## underdense amorphous InGaZnO4 of density 4.75 g/cm³, O atom (bonded to 1 In and 2 Ga; 3.02 Å from the defect) at interstitial H (charge -1; as a hydroxyl; nearest metals Ga at 2.5 Å, Zn at 2.5 Å, Ga at 2.9 Å, Zn at 2.9 Å and Zn at 3.2 Å)
HSE06 on r2SCAN geometries results
remark: such values missed their lab check; a learned potential made the glass; metals trap two of the electrons, and in HSE06 such forms are almost never as stable as charge +1; includes a lasting rearrangement of the glass
electric quadrupole coupling constant C_Q of the O-17 nucleus: 5.51 MHz